Within r2SCAN+rVV10, a free-standing (100) film of 7 cation layers cut from polar orthorhombic (Pca21) Hf0.5Zr0.5O2 (polar axis c, Hf and Zr in alternate planes, bare) (remark: not checked against measurements) is found to have an effective CN in cation plane 7, counted from the surface toward which the polarization points of 4.8.
a free-standing (112) film of 16 cation layers cut from tetragonal (P42/nmc) HfO2 (indexed on a 3.6 × 3.6 × 5.2 Å cell, bare, held to its symmetry) was studied in r2SCAN+rVV10 (remark: not checked against measurements; keeps its phase only while its symmetry is held), where its CN_eff (cation layer 7 from the surface, two-face average) equals 6.8 and its CN_eff (cation layer 8 from the surface, two-face average) equals 6.8.